Simulation summary

Ga4Au5 in I4/m was studied in r2SCAN, where its ρλ along the worst axis equals 18.7 ×10⁻¹⁶ Ω m². Within r2SCAN, Al2YLa in Imm2 is found to have a bare plasma frequency ωpl of 3.34 eV, a √⟨v_F²⟩ of 4.86 ×10⁵ m/s, a product of resistivity and mean free path of 22.6 ×10⁻¹⁶ Ω m², a smallest principal plasma frequency of 3.17 eV, a plasma frequency along the direction where it is highest of 3.55 eV and a resistivity scaling figure of merit ρλ for the best axis of 21.3 ×10⁻¹⁶ Ω m². NpRb3Cl7 in Cm was studied in r²SCAN+rVV10 shifted to the HSE06 gap, where its refractive index in the long-wavelength limit equals 1.67, its electronic part of the relative permittivity (εel) equals 2.79, its index of refraction at 589 nm equals 1.71, its zero-frequency electronic birefringence Δn(0) equals 0.034, its optical anisotropy Δn (589 nm) equals 0.049 and its Abbe coefficient equals 21. Within r²SCAN+U, KLiPu2O4 in Cmcm is found to have a local magnetic moment on Pu of 4.34 Bohr magnetons. Within r²SCAN+U, PuCm2O6 in P-3m1 is found to have a number of electrons in occupied 5f states per curium atom of 6.9, an occupied Cm 5f band center relative to the Fermi level of -1.75 eV, an O 2p electron count per atom (filled states) of 4.7 and an occupied O 2p band centre relative to EF of -2.99 eV. Ca3OsO6 in P21/c was studied in r2SCAN, where its elastic stiffness constant C44 equals 68.6 GPa, its elastic stiffness constant C55 equals 50.1 GPa, its elastic stiffness constant C66 equals 67.2 GPa, its elastic stiffness constant C15 equals -0.1 GPa, its elastic stiffness constant C25 equals -14.0 GPa and its elastic stiffness constant C35 equals 20.9 GPa. C14H6Cl2F4N6 in P2_1/c was studied in r²SCAN+rVV10, where its V/N equals 11 Å³/atom. Within r²SCAN+rVV10, ordered AgGe0.5Si0.5Se2 in Pmn2_1 is found to have an Ag 4d electron count per atom (filled states) of 9.9, an Ag 4d-band center vs. VBM (occupied states) of -3.34 eV, a Ge 4s electron count per atom (filled states) of 1.8, a Ge 4s-band center vs. VBM (occupied states) of -7.00 eV, a Ge 4p electron count per atom (filled states) of 2.0 and a Si 3p electron count per atom (filled states) of 2.3. Within r2SCAN, Ca3Rh2Ge4 in C2/m is found to have a Ca 3d contribution to N(EF) in states per eV per Ca atom of 0.39, a Rh 4d contribution to N(EF) in states per eV per Rh atom of 0.55, a Ge 4s contribution to N(EF) in states per eV per Ge atom of 0.043 and a Ge 4p contribution to N(EF) in states per eV per Ge atom of 0.46. CuPtTi2 in P4/mmm was studied in r2SCAN, where its bulk modulus K equals 165 GPa. Within r2SCAN, CrRhAs in P-62m is found to have an average QTAIM atomic volume of Cr of 11.3 Å3, an average QTAIM atomic volume of Rh of 16.7 Å3 and an average QTAIM atomic volume of As of 16.8 Å3. Within r²SCAN+rVV10, CoLuI in P-3m1 is found to have a total magnetic moment per atom of 0.4 μ_B/atom. OsZr in Pm-3m was studied in r2SCAN, where its L* value equals 79, its a* value equals -3, its b* equals -1 and its CIELAB chroma C* equals 3. Within r²SCAN+rVV10, BiCdSb in P3m1 is found to have a ρλ along the worst axis of 15.0 ×10⁻¹⁶ Ω m². TiRhMnO6 in P-31c was studied in r²SCAN+U, where its density of electronic states at εF equals 0.16 per eV per atom. Within r2SCAN, IrMnMoGe in F-43m is found to have a Mo 4d electron count per atom (filled states) of 5.6, an occupied Mo 4d band centre relative to EF of -2.71 eV, a Mn 3d electron count per atom (filled states) of 5.6, an occupied Mn 3d band centre relative to EF of -2.91 eV, an Ir 5d electron count per atom (filled states) of 8.1 and an occupied Ir 5d band centre relative to EF of -3.62 eV. Within r2SCAN, IrRhCr4 in F-43m is found to have a mean Bader charge on chromium atoms of 0.46 e, a mean Bader charge on rhodium atoms of -0.66 e and a mean Bader charge on iridium atoms of -1.17 e. Within r2SCAN, Pd2Mg in Pnma is found to have a shear modulus of elasticity of 43.5 GPa, a Young's modulus E of 117 GPa, a Poisson coefficient of 0.35, a mass per unit volume of 8.59 g/cc, an incompressibility K of 127 GPa and a universal anisotropy index (5G_V/GR + KV/KR − 6) of 1.7. AuUGe in P6_3/mmc was studied in r2SCAN, where its real relative permittivity (n² − k²) at 633 nm equals 5.9 and its imaginary part of the dielectric constant at a wavelength of 633 nm equals 23. Within r2SCAN, Sc3Pd4Zn2 in C2/m is found to have an elastic stiffness constant C46 of 3.8 GPa. CoThC2 in Amm2 was studied in r2SCAN, where its optical absorption per unit volume of a small spherical particle in water between 400 and 700 nm equals 13 μm²/μm³ and its optical absorption per unit volume of a small spherical particle in water between 700 and 1350 nm equals 5.0 μm²/μm³. Within r²SCAN+U shifted to the HSE06 gap, FeAl2P3O12 in P1 is found to have a refractive index at 589 nm in a direction 51° from the a axis of 1.53, a RI at 589 nm (44° from the c axis) of 1.54 and a n (λ = 589 nm, E at 29° to b) of 1.55. Within r²SCAN+rVV10, ordered KIn0.5Ga0.5Br2 in P2/m is found to have a heat of formation of -1.3 eV per atom. Within r2SCAN, TiPa8S17 in C2/m is found to have a Pa 6d contribution to N(EF) in states per eV per Pa atom of 0.11, a Pa 5f contribution to N(EF) in states per eV per Pa atom of 0.80, a Ti 3d contribution to N(EF) in states per eV per Ti atom of 0.79 and a S 3p contribution to N(EF) in states per eV per S atom of 0.016. Mn8WZr3 in P1 was studied in r2SCAN, where its Zr 4d contribution to N(EF) in states per eV per Zr atom equals 0.77, its W 5d contribution to N(EF) in states per eV per W atom equals 0.78 and its Mn 3d contribution to N(EF) in states per eV per Mn atom equals 0.44. In3Au4Sb3 in P3m1 was studied in r2SCAN, where its Sb 5s electron count per atom (filled states) equals 1.8, its occupied Sb 5s band centre relative to EF equals -9.21 eV, its Sb 5p electron count per atom (filled states) equals 3.3 and its occupied Sb 5p band centre relative to EF equals -3.46 eV. BaZn2GaGe in I4mm was studied in r2SCAN, where its bulk modulus K equals 57 GPa. Fe2PdAl3 in P4/mmm was studied in r²SCAN+SOC, where its μ_orb of Fe (spins ∥ c) equals 0.056 Bohr magnetons, its μ_orb of Pd (spins ∥ c) equals 0.004 Bohr magnetons, its orbital moment per Fe atom (M ∥ a) equals 0.042 Bohr magnetons and its orbital moment per Pd atom (M ∥ a) equals 0.010 Bohr magnetons. Within r²SCAN+rVV10, Na2CeN2 in P-3m1 is found to have a Na–N nearest-neighbor distance of 2.42 angstrom and a Ce–N nearest-neighbor distance of 2.45 angstrom. Mg14ZnSi in P-6m2 was studied in r2SCAN, where its real relative permittivity (n² − k²) at 633 nm equals -34 and its imaginary part of the dielectric constant at a wavelength of 633 nm equals 17. YTlSeS in P6_3mc was studied in r²SCAN+rVV10, where its S-site Vzz equals 0.69 ×10²¹ V/m², its η of the EFG at S equals 0.00, its magnitude of the S quadrupole coupling constant equals 1.16 MHz and its highest-frequency S NQR line equals 0.580 MHz. KHg(OCN)3 in Pnma was studied in r2SCAN, where its a-axis hole effective mass equals 3.2 m_0 and its m*h,b equals 3.7 m_0.